optB86b-vdW on r2SCAN geometries gives a substitutional Co impurity at the Ni site in cubic Ni$_{3}$Si (Pm$\bar{3}$m, cubic) an atomic magnetic moment of cobalt of 0 μ_B.
RPBE on rescaled PBEsol geometries predicts that the solute Co on the (0001) surface of Ru (P63/mmc) (unreconstructed, with the A step (close-packed, with a square microfacet), on the vicinal (01-19) surface with terraces 10.5 Å wide on average, between A and B steps in turn, one Co per 8.1 Å of step, with Co in place of a top-layer Ru atom in the terrace's middle) has an atomic magnetic moment of cobalt of 1.5 μ_B.
RPBE on rescaled PBEsol geometries predicts that the solute Co on the (111) surface of Rh (Fm-3m) (unreconstructed, with the B step (close-packed, with a triangular microfacet), on the vicinal (332) surface with terraces 12.3 Å wide, one Co per 8.0 Å of step, with Co attached to the step as an adatom) has an atomic magnetic moment of cobalt of 2.1 μ_B.